DFT results

With DFT (r2SCAN), we obtain for ordered Hf0.75Zr0.25O2 (space group No. 115) (in the unit cell of Hf3TiO8) a nearest-neighbor distance averaged over all atoms of 2.047 Å and an average distance from the Zr site to its 4 nearest neighbors of 2.057 Å.

With DFT (r2SCAN), we obtain for FeB-type titanium monosilicide (space group No. 62) (strained +4.5% in shear between [001] and [010]) a nearest-neighbor distance averaged over all atoms of 2.448 Å, a shortest Ti–neighbor distance in the first coordination shell of 2.543 Å and a longest Ti bond length in the first coordination shell of 2.753 Å.

With DFT (PBEsol), we obtain for BaVNiAs2 (space group I-4m2) (spins up-up-down) a nearest-neighbor distance averaged over all atoms of 2.593 Å.

With r²SCAN+D3(BJ), we obtain for NbSiSe (space group No. 129) (+1.6% (001) biaxial strain, out-of-plane dimension fixed) a nearest-neighbor distance averaged over all atoms of 2.605 Å, a shortest Se–neighbor distance in the first coordination shell of 2.728 Å and a longest Se bond length in the first coordination shell of 2.728 Å.

With DFT (r2SCAN), we obtain for Ga4Al2As3Bi3 (space group P3m1) (on the lattice of Ga4Al2As3Sb3) a nearest-neighbor distance averaged over all atoms of 2.508 Å and an average distance from the Bi site to its 4 nearest neighbors of 2.644 Å.

Calculations on Pt2Cu3Ga2 (space group No. 160) (+3% axial strain along [0001] at fixed cross-section) with DFT (r2SCAN) yield a nearest-neighbor distance averaged over all atoms of 2.645 Å, a shortest Ga–neighbor distance in the first coordination shell of 2.618 Å and a longest Ga bond length in the first coordination shell of 2.785 Å.

Calculations on In4Al2NAs5 (space group P3m1) (-3% biaxial strain in the (0001) plane, other dimensions held) with DFT (r2SCAN) yield a nearest-neighbor distance averaged over all atoms of 2.369 Å, a shortest In–neighbor distance in the first coordination shell of 2.351 Å and a longest In bond length in the first coordination shell of 2.602 Å.

Calculations on SbPTe3 (space group No. 12) (in the unit cell of SbAsTe3) with r²SCAN+D3(BJ) yield a nearest-neighbor distance averaged over all atoms of 2.729 Å and an average distance from the P site to its 5 nearest neighbors of 2.896 Å.

Calculations on CaIn (space group No. 221) (in the unit cell of CaLi) with DFT (r2SCAN) yield a nearest-neighbor distance averaged over all atoms of 3.468 Å and an average distance from the In site to its 8 nearest neighbors of 3.468 Å.

Calculations on B2AsBi (space group No. 160) (+2% axial strain along [11-20] at fixed cross-section) with DFT (r2SCAN) yield a nearest-neighbor distance averaged over all atoms of 2.162 Å, a shortest Bi–neighbor distance in the first coordination shell of 2.284 Å and a longest Bi bond length in the first coordination shell of 2.400 Å.

With DFT (PBEsol), we obtain for LaZn2 (space group Imma) (+1.5% biaxial strain in the (010) plane, other dimensions held) a nearest-neighbor distance averaged over all atoms of 2.778 Å, a shortest Zn–neighbor distance in the first coordination shell of 2.604 Å and a longest Zn bond length in the first coordination shell of 2.788 Å.

Calculations on Ag3TlZrS4 (space group No. 215) (+1% (001) biaxial strain, out-of-plane dimension fixed) with hybrid DFT (HSE06) yield a nearest-neighbor distance averaged over all atoms of 2.567 Å, a shortest Ag–neighbor distance in the first coordination shell of 2.651 Å and a longest Ag bond length in the first coordination shell of 2.660 Å.

With DFT (r2SCAN), we obtain for Ga5AlN3P3 (space group No. 156) (in the unit cell of Ga5AlN3As3) a nearest-neighbor distance averaged over all atoms of 2.109 Å and an average distance from the P site to its 4 nearest neighbors of 2.325 Å.

Calculations on La2AgGa (space group No. 225) (in the unit cell of La2AgSi) with DFT (r2SCAN) yield a nearest-neighbor distance averaged over all atoms of 3.260 Å and an average distance from the Ga site to its 8 nearest neighbors of 3.260 Å.

Calculations on La2AgAuSn4 (space group No. 38) (in the unit cell of La2AgAuGa4) with DFT (r2SCAN) yield a nearest-neighbor distance averaged over all atoms of 2.800 Å and an average distance from the Sn site to its 5 nearest neighbors of 2.790 Å.

Calculations on ordered PtSe1.2Te0.8 (space group No. 164) (+1.5% axial strain along [1-100] at fixed cross-section) with r²SCAN+D3(BJ) yield a nearest-neighbor distance averaged over all atoms of 2.593 Å, a shortest Se–neighbor distance in the first coordination shell of 2.551 Å and a longest Se bond length in the first coordination shell of 2.597 Å.